At the DFT-r2SCAN level, InRhBa [C2/m, no. 12] shows a mean Bader charge (Ba) of 1.17 e, a mean Bader charge (Rh) of -0.96 e and a mean Bader charge (In) of -0.21 e. According to DFT-r2SCAN, GaPdRhHf [F-43m, no. 216] has a mean Bader charge (Hf) of 1.77 e, a mean Bader charge (Rh) of -1.13 e, a mean Bader charge (Pd) of -0.88 e and a mean Bader charge (Ga) of 0.25 e. At the r2SCAN+rVV10 level, C13H11N3O2 [P-1] shows a mean Bader charge (C) of 0.37 e, a mean Bader charge (H) of 0.14 e, a mean Bader charge (O) of -1.19 e and a mean Bader charge (N) of -1.31 e. According to DFT-r2SCAN, RhCo3Ti4 [R-3m, no. 166] has a mean Bader charge (Ti) of 1.36 e, a mean Bader charge (Co) of -1.18 e and a mean Bader charge (Rh) of -1.88 e.